Task: estimate the r2SCAN+rVV10 result for one Rh adatom on H/Si(100)-(2×1) with H–Si–Si–H dimers (remark: the adatom is metastable, as it's lower once it enters or rearranges the surface; it lies within the top layers, so is no ordinary adatom).
Answer: closest Si separation at the energetically most favourable adsorption site 2.34 Å, perpendicular height over the clean surface's highest atom, in the most favorable site -2.75 Å, Bader charge in the most favourable adsorption site -0.53 e and adatom local spin magnetic moment, magnitude, by Hirshfeld analysis at the energetically most favourable site 0.46 Bohr magnetons

Q: What does PBEsol on HSE06 geometries give for a substitutional platinum impurity at the gallium site in 3C-gallium phosphide (charge +1, spin 1, about Cs symmetry, nucleus: Pt with 4 P at 2.31 to 2.34 Å, part of the defect and with the most spin) (remark: transition-metal guests' couplings missed their lab check; the ground state is unsure; much of the isotropic part may be the PAW potential's error; the orbital term is left out, and may be large)?
A: The isotropic ¹⁹⁵Pt hyperfine coupling constant A$_{iso}$ is -244 MHz.

Q: What does HSE06 on r2SCAN geometries give for an extra Ga atom in amorphous SiOₓ with x = 1.75 (charge +1, Fermi level at mid-gap, mean over cells' lowest sites) (remark: not checked against measurements; the glass is a bond-switching model)?
A: The solution energy relative to a free Ga atom is -1.07 eV.

Task: estimate the LAK on r2SCAN geometries result for an O atom (bonded to 2 In and 1 Ga; 2.86 Å from the defect) at interstitial H (charge -1; as H on metal; nearest metals Zn at 1.6 Å, In at 1.9 Å, Ga at 2.8 Å, In at 2.9 Å and Ga at 3.0 Å) in amorphous oxide with a metal composition of In:Ga:Zn = 4:1:1 (remark: such values missed their lab check; a learned potential made the glass; usually not the lowest form at this charge; includes a lasting rearrangement of the glass).
Answer: ¹⁷O QCC (C_Q) 3.16 MHz

Task: estimate the HSE06 ΔSCF on r2SCAN+rVV10 geometries result for a C atom (in C8H26HfN4; bonded to 3 H and N; C-N 1.45 Å; one of 7 alike) of reacted Hf(NMe2)4 (turned into C8H26HfN4 (with H2 from the slab, on O)) on amorphous Ta2O5 with 4.7 OH per nm² (coverage 0.79 per nm²) (remark: not checked against measurements; one small patch, and a learned potential made the glass; the surface is metastable, as it has a lower form; other products may be lower).
Answer: C 1s CLS referenced to C bonded to 3 H and N in free Hf(NMe2)4, average of 8 like atoms -0.06 eV

Q: What does LC-ωPBE-D3(BJ)/SMD//B3LYP-D4 give for HCl attack on a Ga(OH)$_2$(H$_2$O)-AsH$_2$ cluster representing GaAs with Ga–As bond rupture in aqueous medium (3 further explicit waters, etchant at 1 mol/L, its parts already together, a path on which the metal first binds the new group) (remark: this method missed its lab check; the metal has fewer neighbors than in many solids, so may react far more easily than its film; the metal may hold too few waters; ωB97M-V's barriers on metals are below measured ones)?
A: The Gibbs energy of activation at 25 °C taken as the largest increase from the reactants or any preceding minimum is 68.0 kJ/mol and the log10(k$_{Eyring}$/s⁻¹) per bond at 25 °C with 1 mol/L pre-associated etchant is 0.9.

Q: What does DFT (r2SCAN) give for vacancy-mediated migration of platinum in zirconium diboride (ZrB$_2$) [P6/mmm] (on Zr's site, paired with a vacancy of Zr) (remark: this method missed its lab check; may not be converged with the cell's size; an upper bound)?
A: The Q at fixed vacancy concentration is 4.00 eV.

Task: estimate the TASK on r2SCAN geometries result for the F-43m SiGe host with manganese incorporated at 3.12% of the silicon lattice positions (7.3×10²⁰ cm⁻³) (ordered alloy, periodic array of neutral dopants, at the undoped r2SCAN lattice, no spin-orbit coupling) (remark: not checked against measurements; its carriers are neither clearly free nor bound; the valence band edge is ill-defined).
Answer: change in energy with doping of the lowest level split from the top of the valence band, for majority spin -0.498 eV, spectral weight of the lowest majority-spin VBM-derived level 39 %, doping-induced shift of the second-lowest level of the split valence band edge (majority spin) 0.548 eV and spectral weight of the second-lowest majority-spin level derived from the valence-band edge 58 %

Q: What does CCSD(T)//ωB97X-D3(BJ) give for the gas-phase dissociative ionization e⁻ + Mn(allyl)2 → Mn(allyl)⁺ + allyl + 2 e⁻ (remark: not checked against measurements; a large triples correction; a ground state's spin is unsure)?
A: The thermodynamic threshold (T = 0 K) is 8.99 eV.

Q: What does RPBE on rescaled r2SCAN geometries give for the F(off-centre, vacant Mo site)–S(Mo site) pair in molybdenum (Mo) [Im$\bar{3}$m] (108-site supercell) (remark: not checked against measurements; may include binding to the vacancy beside F; the two sharing one site, which wasn't tried, may be lower; only an order of magnitude, with no vibrational entropy)?
A: The log₁₀ K$_{eq}$ for the pairing reaction X + Y ⇌ XY at 100 °C (dilute limit, concentrations normalized per host atom) is 14.9 and the log₁₀ K$_{eq}$ for the pairing reaction X + Y ⇌ XY at 400 °C (dilute limit, concentrations normalized per host atom) is 8.2.

Q: What does r2SCAN+rVV10 give for Si on Se's site in free-standing monolayer 1T-ZrSe2 (remark: a shallow level, mostly set by the cell's size; depends on the cell's size; such values missed their lab check)?
A: The double donor level (+/2+) above E$_v$ is 0.45 eV, the double donor level (+/2+) below E$_c$ is 0.39 eV and the ε(+2/+1) − E$_{vac}$ is -5.54 eV.

Task: estimate the LAK ΔSCF on r2SCAN geometries result for an In atom (with a share of the trapped electrons; neighbours O at 2.11, 2.20, 2.21 and 2.27 Å; nearest metal In at 3.02 Å; 3.26 Å from the defect) at interstitial H (charge -1; as a hydroxyl; nearest metals Zn at 2.4 Å, Zn at 2.5 Å, Ga at 2.9 Å, Ga at 3.2 Å and In at 3.3 Å) in amorphous oxide with a metal composition of In:Ga:Zn = 3:1:2 (remark: not checked against measurements; a learned potential made the glass; it may ionize in a larger cell; metals trap two of the electrons, and in HSE06 such forms are almost never as stable as charge +1; includes a lasting rearrangement of the glass; without the cell's charged background, about 0.2 eV higher per unit of positive charge).
Answer: In 3d core-level shift (CLS) from the mean In binding energy in the pristine film -0.49 eV

Q: What does r2SCAN + harmonic transition-state theory give for an additional N atom in a-Ta$_{50}$N$_{32}$O$_{18}$ (mean over cells, no tunneling) (remark: not checked against measurements; a site's energy may be too low, if the glass itself settled; a most stable site has a host atom moved to another place, and a lower one may have been missed; a cell of the glass isn't fully settled; the settled glass's own saddles weren't calculated, which makes the barrier unsure; an unconverged hop may be higher; exchange with the host's own atoms wasn't searched, and may be easier; for H in metallic glasses such barriers are mostly above the measured ones; a learned potential made the glass; may be off by several orders of magnitude)?
A: The decadic logarithm of the 25 °C diffusion constant in m²/s is -52.1, the decadic logarithm of the 100 °C diffusion constant in m²/s is -42.9 and the decadic logarithm of the 400 °C diffusion constant in m²/s is -26.7.

Task: estimate the r2SCAN ΔSCF on r2SCAN+rVV10 geometries result for a C atom (bonded to 2 H, N and C; one of 3 alike) of intact adsorbed NEt3 on adsorbate-free W(110) (coverage 0.88 per nm²) (remark: not checked against measurements).
Answer: core-level C 1s binding-energy shift (relative to C bonded to 2 H, N and C in gaseous NEt3, after adding the adsorbate-free surface's work function) -0.42 eV, initial-state part of the C 1s shift (relative to C bonded to 2 H, N and C in gaseous NEt3, after adding the adsorbate-free surface's work function) 2.03 eV and final-state (screening) part of the C 1s shift (relative to C bonded to 2 H, N and C in gaseous NEt3, after adding the adsorbate-free surface's work function) -2.45 eV

Task: estimate the RPBE-D3//r2SCAN+rVV10 result for pyridine adsorbed on hydroxylated monoclinic ZrO2(-111), with 2.3 terminal OH, 2.3 bridging OH and 2.3 H2O per nm² (coverage 0.75 per nm², intact) (remark: not checked against measurements).
Answer: binding energy to the surface (negative if bound) -1.13 eV

Q: What does ωB97M-V//r2SCAN+rVV10 give for acetic acid adsorbed on GaN(10-10), with one F on each top Ga and one H on each top N (coverage 1.01 per nm², intact) (remark: not checked against measurements)?
A: The binding energy to the surface (negative if bound) is -1.02 eV.

Q: What does DFT (r2SCAN) give for a Ga atom (bonded to 4 O; 3.59 Å from the defect) at an O vacancy with one H 2.2 Å away (charge -1; as H on metal; the missing O was bonded to 2 Ga and 1 Zn; the metals nearest to the vacant site are Ga at 1.4 Å, Ga at 1.6 Å, Zn at 2.4 Å, Ga at 2.7 Å and Zn at 3.1 Å) in a-GaZnO (Ga:Zn = 5:1) (remark: not checked against measurements; a learned potential made the glass; metals trap two of the electrons; without the cell's charged background, about 0.2 eV higher per unit of positive charge; with the core hole its sign may differ)?
A: The initial-state Ga 1s core-level binding energy shift relative to the Ga average in the defect-free film is -0.17 eV and the initial-state gallium 1s core-electron binding energy minus that of the same atom without the defect is -0.14 eV.

Q: What does DD-RSH-CAM give for an interstitial cobalt atom in HZO (HfZrO$_4$) [P$\bar{1}$] (an ordered alloy)?
A: The shortest Co–O separation, defect charge +5 is 1.79 Å, the shortest Co–O separation, defect charge +3 is 1.82 Å, the shortest Co–O separation, defect charge +2 is 1.93 Å, the shortest Co–O separation, defect charge +1 is 1.99 Å, the shortest Co–O separation, defect charge 0 is 1.95 Å and the shortest Co–O separation, defect charge -1 is 1.99 Å.

Task: estimate the DFT (r2SCAN) result for interstitial oxygen (O$_{i}$) diffusion in molybdenum mononitride (MoN) [Pnma] (at rest O takes a site of N and pushes that atom out, at the highest saddle for diffusion in three dimensions, O next to 1 N, host N displaced off the lattice sites).
Answer: O Bader charge -0.90 e and QTAIM atomic basin volume of O 7.0 Å^3

Task: estimate the r2SCAN + transition-state theory with a kT/h prefactor result for an interfacial Ge dangling bond (Si₂Ge back-bonds) at SiO$_2$ on unstrained Si$_{0.5}$Ge$_{0.5}$(001) (1.4 Å into the Si0.5Ge0.5 from interface 1, total charge 0, reaction: Ge-H + H2O → Ge-OH + H2) (remark: one path at one site in one model; not checked against measurements).
Answer: lg(k$_f$/s⁻¹), ZPE-corrected, at 125 °C -4.6, lg(k$_f$/s⁻¹), ZPE-corrected, at 400 °C 2.8, common logarithm of the zero-point-corrected back-reaction rate in s⁻¹ at 125 °C -1.3 and common logarithm of the zero-point-corrected back-reaction rate in s⁻¹ at 400 °C 4.7

Q: What does rev-vdW-DF2 give for NH$_3$(ads) → NH$_2$(ads) + H(ads) on Rh(111) at an O precoverage of 11.9 nm⁻² (1.01 nm² cell) (remark: this method missed its lab check on clean surfaces' barriers)?
A: The forward barrier E$_a$,fwd, referenced to the adsorbed reactant is 2.13 eV, the reverse barrier referenced to the products adsorbed separately is 0.64 eV, the E$_{TS}$ relative to the gas-phase reactant is 0.69 eV and the transition-state destabilisation relative to the clean surface, both energies referenced to the gas (positive = less stable) is 0.46 eV.

Q: What does r2SCAN with half a core hole give for an O atom (neighbours Zn at 1.87 Å (which has 3 O), Zn at 2.06 Å (4 O), In at 2.23 Å (5 O), In at 2.30 Å (5 O); 3.11 Å from the defect) at an O vacancy (charge +2; the missing O was bonded to 2 In and 2 Zn; nearest metals Zn at 2.3 Å, In at 2.3 Å, In at 2.4 Å, Zn at 2.9 Å and Zn at 3.2 Å) in amorphous oxide with a metal composition of In:Ga:Zn = 1:1:2 (1 eV broadening, energy scale calibrated to ZnO's measured peak) (remark: such values missed their lab check; a learned potential made the glass; includes a lasting rearrangement of the glass)?
A: The O K-edge absorption onset at a cross section of 0.25 Mb is 531.66 eV, the center of gravity of the O K-edge absorption from 528 to 548 eV is 538.30 eV, the position of the 1st of 4 absorption peaks at the O K edge is 533.8 eV, the absorption peak position E$_{peak}$ at the O K edge (peak 2 of 4) is 536.2 eV, the E$_{peak}$ (O K-edge absorption, peak 3 of 4) is 538.8 eV and the O K-edge XANES peak energy (peak 4 of 4) is 543.4 eV.

Task: estimate the LAK on r2SCAN geometries result for an O atom (bonded to 1 In, 1 Ga and 2 Zn; 3.09 Å from the defect) at an O vacancy with one H 2.7 Å away (charge -1; as H on metal; the missing O was bonded to 2 In and 2 Zn; the metals nearest to the vacant site are In at 1.7 Å, Zn at 1.9 Å, In at 2.0 Å, Zn at 2.7 Å and Ga at 3.6 Å) in amorphous oxide with a metal composition of In:Ga:Zn = 5:1:6 (remark: such values missed their lab check; a learned potential made the glass; it may ionize in a larger cell; metals trap two of the electrons, and in HSE06 such forms are almost never as stable as charge +1; the sign means little, as η is near 1).
Answer: ¹⁷O QCC (C_Q) 1.63 MHz

Q: What does DFT (r2SCAN) give for an In atom (with a share of the trapped electrons; neighbours O at 2.06, 2.13, 2.19 and 2.28 Å; nearest metal In at 2.78 Å; 1.75 Å from the defect) at an O vacancy holding one H (charge -1; as H on metal; the missing O was bonded to 3 In; nearest metals In at 1.7 Å, In at 1.9 Å, In at 2.2 Å, In at 3.3 Å and In at 3.7 Å) in a-InZnO (In:Zn = 2:1) (remark: a learned potential made the glass; it may ionize in a larger cell; metals trap two of the electrons, and in HSE06 such forms are almost never as stable as charge +1)?
A: The gain ΔN$_s$ in sphere-integrated s-state occupation, referenced to the same atom in the defect-free system is 0.10.